Calculated properties

At the r2SCAN meta-GGA level, ZnAl2S4 (space group I-4) shows a VB1–VB2 splitting of 0.00 eV. At the r2SCAN meta-GGA level, trigonal GaYbLiF6 (space group #163) shows a plasma energy ħω_p of 1.01 eV, a r.m.s. Fermi speed of 1.28 ×10⁵ m/s, an interconnect figure of merit ρλ of 180 ×10⁻¹⁶ Ω m², a plasma frequency along the direction where it is lowest of 1.00 eV, an ω_p,max of 1.02 eV and a ρλ product along the best axis of 173 ×10⁻¹⁶ Ω m².